r2SCAN predicts that orthorhombic Ac2CsCuS4 (Cmcm) has a ΔHf of -1.94 eV/atom. Experimentally, Pb2Y (phase not stated) has a formation enthalpy of -0.3859 eV/atom (direct isoperibol calorimetry). r2SCAN gives orthorhombic Pb2Y (Cmcm) a ΔHf of -0.51 eV/atom. r²SCAN+rVV10 gives monoclinic F4NaSeTa (Cc) a ΔHf of -2.79 eV/atom. r²SCAN+rVV10 predicts that orthorhombic BaKPS4 (Pnma) has a ΔHf of -1.40 eV/atom. r2SCAN gives orthorhombic BSiY (Imma) a ΔHf of -0.59 eV/atom. r²SCAN+rVV10 predicts that tetragonal Ba3HfS5 (P4/mmm) has a ΔHf of -2.27 eV/atom. HSE06 predicts that cubic CaSiZn (F-43m) has a ΔHf of -0.21 eV/atom. Measurements on Li2BeF4 (R-3) find a formation enthalpy of -543.4 kcal/mol, or -3.366 eV/atom (298 K). r2SCAN predicts that orthorhombic FLiBe (Pnma) has a ΔHf of -3.30 eV/atom. r²SCAN+rVV10 predicts that CsSnCl3 (R3m) has a ΔHf of -1.70 eV/atom. r2SCAN gives tetragonal calcium hydride fluoride (P4/nmm) a ΔHf of -2.44 eV/atom. PBEsol gives hexagonal C2MoNSc2 (P6_3/mmc) a ΔHf of -0.99 eV/atom. r²SCAN+rVV10 gives monoclinic KP3Si2 (C2/c) a ΔHf of -0.44 eV/atom. r²SCAN+rVV10 gives tetragonal BaP2Si (I-42d) a ΔHf of -0.86 eV/atom. Measurements on CrI3 (phase not stated) find a formation enthalpy of -200 kJ/mol (298 K). r²SCAN+rVV10 predicts that hexagonal chromium triiodide (P6_3/mcm) has a ΔHf of -0.61 eV/atom. rev-vdW-DF2 predicts that monoclinic LiO2RbSn (C2/m) has a ΔHf of -1.65 eV/atom. r2SCAN predicts that tetragonal Cd2ISb (I-42d) has a ΔHf of -0.33 eV/atom. r2SCAN gives tetragonal HfSiV (I4/mmm) a ΔHf of -0.76 eV/atom. r²SCAN+rVV10 predicts that orthorhombic FHSi (Pnma) has a ΔHf of -1.25 eV/atom. r²SCAN+rVV10 gives Li2CaTeI2 (R3m) a ΔHf of -1.52 eV/atom. r2SCAN predicts that rhombohedral strontium nitride chloride (R-3m) has a ΔHf of -1.68 eV/atom. optB86b-vdW gives In3Ga2Cl7 (R3) a ΔHf of -1.07 eV/atom. HSE06 predicts that monoclinic Cu2Se3Si (Cc) has a ΔHf of -0.43 eV/atom. r2SCAN predicts that tetragonal F4OTlV (P4) has a ΔHf of -2.70 eV/atom. r²SCAN+rVV10 gives ScI3Cl6 (R-3) a ΔHf of -1.09 eV/atom.